[PET-OMat-S (machine-learned potential)] Co4 Ni2 Rh1 in R3m, -1.5% biaxial strain in the (0001) plane: volume = 11.1 Å³/atom
[RPBE] MnFeNi2 in P4/mmm, -2% biaxial strain in the (001) plane: volume = 11.6 Å³/atom